DFT results

crystal; case; method; In Bader charge q (ground state) [e]; shift in the QTAIM atomic charge of In from its value in the defect-free crystal [e]
bixbyite In2O3; vanadium substituting for In, charge +2, on the In site with 6 O at 2.13 to 2.23 Å, atom: In with 6 O at 2.10 to 2.33 Å, 3.8 Å from the defect; r²SCAN; 1.93; 0.00